Simulation summary

## NH/TiN(111) (1 ML, bulk-continuation N sites), surface N atom (bonded to 3 Ti, and to Mg of the adsorbate; level with the adsorbate-free surface's top heavy atom) beside the adsorbed product of the step N-H* + MgCp2 → N-Mg(C5H5)* + CpH, 1.08 nm⁻² coverage
r2SCAN+rVV10 results
remark: an idealized termination; the product may have lower forms
shortest N–Ti bond length: 1.92 Å
length of the longest nitrogen–titanium bond: 1.99 Å
interatomic distance of the N-Mg bond (substrate to adsorbate): 2.07 Å